First-principles data

reaction AlCpI2* → AlCpI* + I* on Al/Sc-terminated Al3Sc(111); rev-vdW-DF2; Al-I bond length in the transition state (breaking bond) 3.22 Å; transition-state imaginary-mode wavenumber with immobile slab atoms, sign dropped 19 cm^-1; Bader charge on the adsorbate in the transition state (net) -0.97 e; zero-point energy correction to the forward activation energy -0.01 eV